[hybrid DFT (HSE06)] N_O in amorphous In-Ga-Zn-O (In:Ga:Zn = 1:1:4), at an O site originally bonded to Ga at 1.83 Å, Zn at 1.98 Å, In at 2.05 Å (remark: a learned potential made the glass; not checked against measurements, and a related check on crystals missed; the RPA puts such levels lower in energy; one site in one model; includes a lasting rearrangement of the glass): Ec − ε(+/-) = 0.30 eV
[DD-PBE0] an interstitial O2 molecule in amorphous Ga-Zn oxide (Ga:Zn = 1:1), at a site beside a void where it rests at charge 0 as a triplet O2 molecule, with O bonded to Zn at 2.33 Å, and O bonded to no metal (remark: a learned potential made the glass; not checked against measurements, and a related check on crystals missed; one site in one model): Ec − ε(0/-) = 1.97 eV
[hybrid DFT (HSE06)] interstitial O in amorphous In-Zn oxide (In:Zn = 1:3), at a site where it rests at charge 0 as a peroxide ion, with O bonded to Zn at 2.01 Å, Zn at 2.09 Å, In at 2.21 Å, and O bonded to Zn at 1.97 Å, In at 2.15 Å (remark: a learned potential made the glass; not checked against measurements, and a related check on crystals missed; a single hole may be bound too weakly; one site in one model): Ec − ε(0/-) = -0.07 eV, Ec − ε(-/2-) = 0.97 eV, ε(0/-) − Ev = 2.21 eV, ε(-/2-) − Ev = 1.17 eV
[HSE06 (relaxed in HSE06)] F-doped amorphous Ga-Zn-O (one F_O, Ga:Zn = 5:1), at an O site originally bonded to Ga at 1.79 Å, Ga at 1.88 Å, Ga at 1.91 Å (remark: a learned potential made the glass; not checked against measurements; one site in one model; one of its charges may have a lower form; it settled at another place or with other bonds): Ec − ε(+/-) = 0.45 eV
[DD-PBE0] F-doped amorphous Ga-Zn-O (one F_O, Ga:Zn = 1:2), at an O site originally bonded to Zn at 1.95 Å, Zn at 1.97 Å, Zn at 2.00 Å, Zn at 2.02 Å (remark: a learned potential made the glass; not checked against measurements; one site in one model; one of its charges may have a lower form; includes a lasting rearrangement of the glass): Ec − ε(+/-) = -0.56 eV
[HISS] interstitial oxygen in amorphous indium gallium zinc oxide (In:Ga:Zn = 3:2:1), at a site where it rests at charge 0 as a peroxide ion, with O bonded to Ga at 1.89 Å, Ga at 2.06 Å, and O bonded to Ga at 2.08 Å, In at 2.15 Å, In at 2.34 Å (remark: a learned potential made the glass; not checked against measurements, and a related check on crystals missed; one site in one model): Ec − ε(0/2-) = 1.34 eV
[hybrid DFT (HSE06)] oxygen vacancy in amorphous gallium–tin oxide (Ga:Sn atomic ratio 1:1), mean over sites (remark: a learned potential made the glass; not checked against measurements; the RPA puts such levels lower in energy; some of its traps are shallow in r2SCAN, and may ionise in a larger cell; at some sites another trap is over 1 eV lower): Ec − ε(2+/0) = -0.06 eV, (+2/0) charge transition level below the conduction band minimum, after any downhill hop in each charge state = -0.16 eV, depth of the +2/0 charge-transition level below the conduction-band minimum, same site for both charge states = 0.16 eV
[DD-PBE0] F_O in amorphous In-Ga-Zn-O (In:Ga:Zn = 2:1:1), at an O site originally bonded to Ga at 1.86 Å, Ga at 1.90 Å, In at 2.05 Å (remark: a learned potential made the glass; not checked against measurements; one site in one model; one of its charges may have a lower form; includes a lasting rearrangement of the glass): Ec − ε(+/-) = 0.07 eV
[rev-vdW-DF2] Fe on B's site in free-standing monolayer h-BN (remark: the conduction band edge is a weakly bound state; such values missed their lab check): Ec − ε(+/0) = 4.19 eV, Ec − ε(0/-) = 1.33 eV
[hybrid DFT (HSE06)] N-doped amorphous Ga-Zn-O (one N_O, Ga:Zn = 2:1), mean over 6 sites with 3 Ga around the replaced O (remark: a learned potential made the glass; not checked against measurements, and a related check on crystals missed; a single hole may be bound too weakly): Ec − ε(+/0) = 1.52 eV, Ec − ε(0/-) = 1.55 eV, ε(+/0) − Ev = 1.51 eV, ε(0/-) − Ev = 1.48 eV
[DD-PBE0] nitrogen substituting for oxygen in amorphous InGaZnO4 generated with a cooling rate of 270 K/ps, at an O site originally bonded to Ga at 1.87 Å, Ga at 1.92 Å, In at 2.18 Å, Zn at 2.22 Å (remark: a learned potential made the glass; not checked against measurements, and a related check on crystals missed; one site in one model; may include the glass's own relaxation; includes a lasting rearrangement of the glass): Ec − ε(+/-) = 1.19 eV
[DFT (r2SCAN)] F-doped amorphous Ga-Zn-O (one F_O, Ga:Zn = 1:5), mean over sites (remark: a learned potential made the glass; not checked against measurements; some of its traps are shallow in r2SCAN, and may ionise in a larger cell): Ec − ε(+/-) = -0.65 eV
[DD-PBE0] interstitial hydrogen in amorphous indium gallium tin oxide (In:Ga:Sn = 1:1:1), mean over sites (remark: a learned potential made the glass; not checked against measurements): (+1/-1) transition level below the conduction band minimum (only hydride configurations counted for charge -1) = -0.84 eV
[DFT (r2SCAN)] an interstitial O2 molecule in amorphous In-Ga oxide (In:Ga = 3:1), mean over sites beside voids (remark: a learned potential made the glass; not checked against measurements, and a related check on crystals missed): Ec − ε(0/2-) = 0.21 eV, Ec − ε(0/-) = 0.34 eV, Ec − ε(-/2-) = 0.08 eV
[DFT (r2SCAN)] interstitial H in amorphous In-La-O with an In/La atomic ratio of 5/1, mean over sites (remark: a learned potential made the glass; not checked against measurements; the RPA puts such levels lower in energy; some of its traps are shallow in r2SCAN, and may ionise in a larger cell): Ec − ε(+/-) = -0.78 eV, (+1/-1) charge transition level below the conduction band minimum, after any downhill hop in each charge state = -0.79 eV
[DD-PBE0] interstitial oxygen in amorphous indium gallium zinc oxide (In:Ga:Zn = 10:1:1), at a site where it rests at charge 0 as a peroxide ion, with O bonded to In at 2.17 Å, In at 2.21 Å, and O bonded to In at 2.16 Å, In at 2.24 Å (remark: a learned potential made the glass; not checked against measurements, and a related check on crystals missed; one site in one model; includes a lasting rearrangement of the glass): Ec − ε(0/2-) = 0.54 eV, ε(0/2-) − Ev = 2.18 eV